Simulation summary

Calculations on the Pt2NiSc3(11-20) surface (P-3m1) (no spin) with r²SCAN yield a work function φ of 3.63 eV.